Calculated properties

Task: estimate the r2SCAN molecular dynamics result for one impact of a neutral 50 eV Ar atom on bare Si(100) p(2x2) slab with tilted dimers (incident at 75° from the normal, on a line that passes 1.56 Å from Si at the top and 1.55 Å from Si 0.7 Å below the top, slab at 0 K, depths below the host's highest atom, negative above it) (remark: one trajectory, not a mean).
Answer: projectile depth in the 132.9 fs snapshot -3.22 Å

Task: estimate the HISS result for a vacant In site in bixbyite In2O3 (In site surrounded by 6 O atoms averaging 2.19 Å away, m_tot(q = +1) = 2 μB, m_tot(q = 0) = 1 μB) (remark: the same atoms are lower as another defect; such values missed their lab check).
Answer: emission linewidth at 0 K for electron capture by the +1 charge state 0.50 eV